bare m-HfO2(-111) surface, one impact of a neutral 25 eV N atom, incidence along the surface normal, impact parameter 0.80 Å with respect to O at 1.2 Å depth and 1.59 Å with respect to Hf at 1.2 Å depth, surface temperature 0 K, depth counted downward from the top host atom; r2SCAN molecular dynamics (remark: one trajectory, not a mean); distance from the projectile to its nearest atom (at 0.5 fs): 3.48 Å; distance from the projectile to its nearest atom (at 3.9 fs): 3.03 Å; distance from the projectile to its nearest atom (at 7.3 fs): 2.64 Å; distance from the projectile to its nearest atom (at 10.7 fs): 2.05 Å; distance from the projectile to its nearest atom (at 14.1 fs): 1.51 Å; distance from the projectile to its nearest atom (at 18.1 fs): 1.04 Å
amorphous SiO2 with 4.1 OH per nm², reaction O-H* + SiMe4 → O-SiMe3* + CH4 (first ligand exchange), 1.45 nm² cell; transition-state theory on HSE06-D3(BJ)//r2SCAN+rVV10 with a ωB97M-V cluster correction (remark: r2SCAN+rVV10 missed its lab check on barriers; one patch of a glass that a learned potential made; the reference surface relaxed to a lower form); log10 of the rate of crossing the barrier in s⁻¹ (from the gas at 1 Torr, per free site, 100 °C): -11.8; log10 of the rate of crossing the barrier in s⁻¹ (from the gas at 1 Torr, per free site, 200 °C): -8.9; log10 of the rate of crossing the barrier in s⁻¹ (from the gas at 1 Torr, per free site, 300 °C): -7.0; log10 of the rate of crossing the barrier in s⁻¹ (from the gas at 1 Torr, per free site, 400 °C): -5.7; log10 of the rate constant of crossing the barrier in s⁻¹ (from the adsorbed state, 100 °C): -8.7; log10 of the rate constant of crossing the barrier in s⁻¹ (from the adsorbed state, 200 °C): -4.0